PtIrLaSi₂ (space group P4/nmm) | vdW-DF2 | enthalpy of formation: -0.93 eV atom⁻¹
ZnCd₂MgSe₄ (space group P1) | PET-OMAD-S+D3(BJ) (machine-learned potential) | enthalpy of formation: -0.68 eV atom⁻¹
C₁₀F₄N₄S₄ (space group P2₁/c), in the unit cell of C₁₀H₄N₄S₄ | r2SCAN+D3(BJ) | lowest optical phonon frequency at Γ (imaginary shown as negative): 35.46 cm^-1
Cr3Rh4 (space group I4/mmm), -3% biaxial strain in the (001) plane | r²SCAN | average DOS within approximately ±0.2 eV of the Fermi level: 0.906 states/eV per atom | E_strain: 34.73 meV per atom | average in-plane normal stress (+ tensile, − compressive): -14.56 GPa
KTaO3 (space group Pm-3m), +1.5% shear strain between [110] and [001] | r²SCAN | E_strain: 0.957 meV per atom | shear component of the stress tensor: 1.609 GPa
ScNbN2 (space group P-3m1) | r²SCAN | average DOS within approximately ±0.4 eV of the Fermi level: 0.181 states/eV per atom | ΔE relative to the P63/mmc configuration: 189.0 meV per atom
Si₂CGe (space group Cmm2), ε_[001] = +2%, uniaxial | AM05 | average DOS within approximately ±0.4 eV of the Fermi level: 0.066 states/eV per atom
InPtSi (space group Pnma) | MS2 | average DOS within approximately ±0.4 eV of the Fermi level: 0.307 states/eV per atom
GaInSTe (space group P3m1) | rev-vdW-DF2 | enthalpy of formation: -0.41 eV atom⁻¹
C6H18B3Cl6N3Si3 (space group R3c) | rVV10 | elastic stiffness c33: 16.50 GPa | elastic stiffness c44: 4.35 GPa | Voigt-Reuss-Hill Poisson ratio ν_VRH: 0.301
Al₃PtTa₂ (space group R-3m) | r2SCAN+SOC | V/N: 15.4 Å³/atom
SnAuAs (space group C2) | PET-OMat-S (machine-learned potential) | enthalpy of formation: -0.09 eV atom⁻¹